Calculated properties

compound & case & method & remark & E(+2/0) − EV, with EV of In₀.₅Ga₀.₅As [eV] & conduction band minimum of In₀.₅Ga₀.₅As minus the (+2/0) charge transition level [eV] & trap energy ET − EV for the +2/0 transition, with respect to the a-Al₂O₃ valence band [eV] & thermodynamic transition level (+2/0), energy below the conduction band minimum of amorphous Al₂O₃ [eV] \\
\hline
As_Ga substitutional defect near the Al₂O₃/In₀.₅Ga₀.₅As(001) interface (cation-terminated In₀.₅Ga₀.₅As face) & 0.6 Å into the In0.5Ga0.5As from interface 1, the upper cation-terminated (001) face of In0.5Ga0.5As against Al2O3, at a site bonded to 2 As + 2 O & HSE06 & one site in one model; not converged with the cell's size; this method missed its lab check & 0.39 & 0.13 & 2.75 & 2.68 \\